{"compound": "cubic GaAs", "system": "arsenic-site nitrogen neighboring a hydrogen interstitial defect, charge +1, C3v symmetry, local vibrational mode: the 4th highest of 4", "method": "DFT-r2SCAN", "change in harmonic wavenumber upon deuteration at the defect's H site [cm^-1]": -10.7, "H/D wavenumber ratio in the harmonic approximation on deuteration of the defect": 1.027, "ν_harm(¹⁵N) − ν_harm(¹⁴N) for isotopic substitution of the defect N [cm^-1]": -10.9}